We ran r²SCAN+rVV10 on a short-circuited stack of SrO-terminated SrRuO3(001) bottom electrode, tetragonal P4mm BaTiO3 (001) film and Pt(001) top electrode (17 cation layers ending in TiO2, cubic perovskite SrRuO3 and fcc Pt coherently strained to the film, ideal abrupt interfaces, single-domain, P ↓, layers numbered downward from the top) (remark: not checked against measurements) and found that its g(EF) for cation layer 13 is 0.00040 per eV per cation, its g(EF) for cation layer 14 is 3e-05 per eV per cation, its g(EF) for cation layer 15 is 0.0049 per eV per cation, its g(EF) for cation layer 16 is 0.0011 per eV per cation and its g(EF) for cation layer 17 is 0.067 per eV per cation.